DFT (LDA) gives monoclinic Ba4AsSe2Cl (space group P2/m) a lowest Γ-point phonon frequency excluding acoustic modes (imaginary reported as negative) of 48.90 cm^-1.

DFT (r2SCAN) gives orthorhombic V2Hf2C3N (space group Pmmm) a cell volume per atom of 10.8 A^3/atom.